Task: estimate the r²SCAN result for an O atom (bonded to 3 Ga; 2.57 Å from the defect) at an O vacancy (charge 0; the missing O was bonded to 3 Ga; nearest metals Ga at 2.1 Å, Ga at 2.1 Å, Ga at 2.3 Å, Ga at 3.0 Å and Ga at 3.2 Å) in amorphous Ga2O3 (remark: such values missed their lab check; a learned potential made the glass).
Answer: ¹⁷O C_Q 7.12 MHz and electric-field-gradient (EFG) asymmetry η 0.26

Task: estimate the binary-encounter-Bethe (BEB) theory on G0W0 levels//ωB97X-D3(BJ) result for gaseous SiHF2Cl (name: chlorodifluorosilane) (remark: this method missed its lab check).
Answer: maximum total electron ionization cross section σ_max 7.96 Å²

Q: What does r²SCAN give for interstitial I in NiSi (Pnma) (most stable site, I takes a site of Si and pushes that atom out, I next to 5 Ni and 3 Si, one Si atom moved from its own site to a site of Ni, host Ni displaced off the lattice sites)?
A: The nearest I–Ni separation is 2.40 Å, the nearest I–Si separation is 2.80 Å and the d(I–V_Si) with the vacancy at the nearest ideal Si site is 0.09 Å.

Q: What does ωB97M-V/SMD//B3LYP-D4 give for peracetic acid/HF-mediated oxidation of the Ge-Ge bond of GeH(GeH3)(OH)-GeH3 (cluster model for Ge) in water (3 further explicit waters, etchant at 1 mol/L, its parts already together, multistep oxidation) (remark: this method missed its lab check; probably too high, as this functional overestimates saddles with a long O-O bond)?
A: The electronic energy of the second transition state relative to the separated reactants (2 Ge-O bonds form, Ge-Ge breaks and O-O breaks) is 59.1 kJ/mol.